{"formula": "LiNaAsPN4", "sg": "I-4", "xc": "PBEsol", "remark": "doubtful", "orientationally averaged effective hole mass (harmonic average) [m_0]": 1.361}
{"formula": "CrSr2SO6", "sg": "I4/m", "xc": "PBE+U", "atomic volume [Å^3/atom]": 11.6}
{"formula": "delafossite CuAlO2", "sg": "R-3m", "xc": "PBE", "conduction-band effective mass [m_0]": 0.65}
{"formula": "CdSbAlS4", "sg": "I-4", "case": "at 6 GPa", "xc": "PBEsol", "atomic volume [Å^3/atom]": 21.0}
{"formula": "RuNb3CN2", "sg": "I4mm", "case": "under an applied pressure of 2 GPa", "xc": "PBEsol", "density of states N(E) averaged over approximately EF ± 0.2 eV [states/eV per atom]": 0.565}
{"formula": "CoMo", "sg": "Pm-3m", "xc": "PET-OMat-S (machine-learned potential)", "formation energy [eV/atom]": 0.28}
{"formula": "Al3CoSc2", "sg": "P63/mmc", "xc": "PBE", "atomic volume [Å^3/atom]": 16.7}
{"formula": "SnGeSe2", "case": "freestanding sheet, +1.5% in-plane biaxial strain", "xc": "HSE06", "EA [eV]": 3.78}
{"formula": "akimotoite (magnesium metasilicate)", "sg": "R-3", "case": "ε_[0001] = -2%, uniaxial", "xc": "PBEsol", "strain averaged over the two transverse directions [%]": 0.289}
{"formula": "GePbCSn", "sg": "Pmm2", "xc": "PBE", "unit cell dimension a [Å]": 3.650, "unit cell dimension b [Å]": 4.271, "lattice parameter c [Å]": 6.209, "calculated density [g cm⁻³]": 7.043, "mean nearest-neighbour distance [Å]": 2.384}
{"formula": "Sn2LaNbO6", "sg": "C2/m", "xc": "MACE-MPA-0 (machine-learned potential)", "Voigt–Reuss–Hill shear modulus [GPa]": 37.57, "aggregate Young's modulus Y (VRH) [GPa]": 97.53, "Voigt-Reuss-Hill Poisson ratio ν_VRH": 0.298, "isotropic aggregate VP [km s⁻¹]": 4.727, "vt (polycrystal) [km s⁻¹]": 2.536, "θD^el [K]": 334.2}
{"formula": "PbZr2SiO8", "sg": "I-4m2", "case": "uniaxial ε_[001] = +2.4%, ε⊥ = 0", "xc": "PBE0@PBE", "theoretical smallest valence-to-conduction band gap at the same k-point [eV]": 4.452}
{"formula": "V2Ti3ZrN6", "sg": "Pmm2", "xc": "r2SCAN", "density of states N(E) averaged over approximately EF ± 0.4 eV [states/eV per atom]": 0.563}
{"formula": "In3P2As", "sg": "C222", "xc": "PBE", "unit cell dimension a [Å]": 6.034, "unit cell dimension b [Å]": 18.09, "lattice parameter c [Å]": 6.037, "calculated density [g cm⁻³]": 4.852, "mean nearest-neighbour distance [Å]": 2.600, "shortest In–X distance (X in the first shell) [Å]": 2.587}
{"formula": "InYPb2Se5", "sg": "Cmc21", "xc": "PBEsol", "conduction-band effective mass [m_0]": 0.26}
{"formula": "baddeleyite-type NbNO", "sg": "P21/c", "xc": "PBEsol", "conduction-band effective mass [m_0]": 0.95}
{"formula": "TlIn2P3", "sg": "P3m1", "xc": "PBEsol", "bulk modulus [GPa]": 62}
{"formula": "SnZrS4", "sg": "P-3m1", "xc": "PBE+D3(BJ)", "unit cell dimension a [Å]": 3.650, "lattice parameter c [Å]": 11.50, "calculated density [g cm⁻³]": 4.231, "mean nearest-neighbour distance [Å]": 2.569}
{"formula": "Mo2SSe2Te", "sg": "P3m1", "case": "under biaxial strain of +1.6% in the (0001) plane, other dimensions fixed", "xc": "PBE+D3(BJ)", "remark": "without LO-TO splitting", "maximum zone-center phonon frequency (no LO-TO splitting) [cm^-1]": 416}
{"formula": "GaAl3P4", "sg": "P-43m", "case": "uniaxial ε_[001] = +1.5%, ε⊥ = 0", "xc": "PBEsol", "mean nearest-neighbour distance [Å]": 2.377, "shortest Al–X distance (X in the first shell) [Å]": 2.377, "maximum distance from Al to its first-shell neighbors [Å]": 2.378}
{"formula": "BaSr2Co3O6", "sg": "P6322", "xc": "r2SCAN", "net magnetization [μ_B/atom]": 0.75}
{"formula": "HfZrO4", "sg": "P21/m", "xc": "PBEsol", "formation energy [eV/atom]": -3.51}
{"formula": "PbGe2", "sg": "P-3m1", "xc": "LAK", "formation energy [eV/atom]": 0.17}
{"formula": "Mn3NiN (manganese nickel nitride)", "sg": "P4/mmm", "case": "ε_[110] = +0.5%, uniaxial", "xc": "PBEsol", "remark": "doubtful", "uniaxial normal stress (compression negative) [GPa]": 1.600}